Simulation summary

* CuAg3(100) surface in P4/nmm, tetragonal, d_slab = 7.1 Å: MACE-MPA-0 (machine-learned potential) γ_surf 0.91 J/m^2
* NiCaCN(100) surface in P4/nmm, tetragonal, d_slab = 6.8 Å: DFT (LDA) (remark: doubtful: it includes the strain energy of another functional's geometry) γ_surf 1.73 J/m^2
* WCl3Br in C2/m, monoclinic: CAM-B3LYP calculated HOMO-LUMO energy gap ΔEHL 3.986 eV
* Sn2Ag2Ca in Fmmm, orthorhombic: vdW-DF density of states within about 0.4 eV of the Fermi energy 0.369 states/eV per atom